H-adsorbed Pt(111) (θ = 7.5 H/nm², initially adsorbate-free surface), 0.80 nm² cell
functional: r2SCAN+rVV10
remark: from a provisional projection; r2SCAN+rVV10's magnetism here may be an artefact
back-bond strength as mean ICOHP before modification, Pt–Pt bonds that stay intact at surface Pt bonding to 1 added H: -1.08 eV
back-bond strength as mean ICOHP after modification, intact Pt–Pt bonds of surface Pt bonded to 1 added H: -0.99 eV